First-principles data

HfZr3Se6Te2 (P3m1) / mBEEF (remark: doubtful: it includes the strain energy of another functional's geometry) / formation energy -1.30 eV per atom
NaRhTe2 (sodium rhodium telluride) (P-3m1) / PBEsol / formation energy -0.57 eV per atom
MgAg2Al2 (C2/m) / LDA (remark: doubtful: it includes the strain energy of another functional's geometry) / formation energy -0.13 eV per atom
Ag2GeSiTe4 (Fmm2) / PBEsol / formation energy 0.02 eV per atom
CaGa2Sb2O7 (R32) / MACE-MPA-0 (machine-learned potential) / formation energy -2.01 eV per atom
BaSrMg4Ag6 intermetallic (P6/mmm) / PET-OMat-S (machine-learned potential) / formation energy -0.23 eV per atom
BaScPd2Ga2 (P-3m1) / r2SCAN+SOC / formation energy -0.80 eV per atom
TaNi2Sn intermetallic (Fm-3m) / rMS-RPBEl / formation energy -0.22 eV per atom
CaPd2PAs (I4mm) / r²SCAN / formation energy -0.86 eV per atom
Sc3SeO2 (Immm) / r²SCAN / formation energy -2.41 eV per atom
ZrSi3C4 (P-4m2) / PBEsol / formation energy -0.06 eV per atom
W5Ru intermetallic (Cmmm) / HSE06 (remark: doubtful: it includes the strain energy of another functional's geometry) / formation energy 0.15 eV per atom
WHfSi2 (tungsten hafnium silicide) (P2_1/m) / optB88-vdW / formation energy -0.28 eV per atom
ZrTi2NbN4 (zirconium titanium niobium nitride) (P4/mmm) / PBEsol / formation energy -1.69 eV per atom
AuAgIn4 intermetallic (P4/mmm) / r²SCAN / formation energy -0.19 eV per atom
La4Pt4Sb3As (Imm2) / MACE-MPA-0 (machine-learned potential) / formation energy -1.22 eV per atom
Hg2Sn2Bi3As (mercury tin bismuth arsenide) (C2) / PET-OMAD-S (machine-learned potential) / formation energy 0.10 eV per atom
alpha-TeO2 / MS-B86bl / formation energy -0.90 eV per atom; vs measured: formation enthalpy = -77.69 kcal/mol (298 K)
CdRhNiPb intermetallic (F-43m) / PBEsol / formation energy 0.07 eV per atom
MoGaAs (molybdenum gallium arsenide) (P4/nmm) / PBEsol / formation energy -0.29 eV per atom
Ga5N2P3 (Imm2) / PBEsol / formation energy -0.31 eV per atom
CuGePSe (R3m) / WC (remark: doubtful: it includes the strain energy of another functional's geometry) / formation energy -0.15 eV per atom
Ta2ZrMoP4 (Pmm2) / PBEsol / formation energy -1.01 eV per atom
Al2BP3 (Imm2) / LDA / formation energy -0.41 eV per atom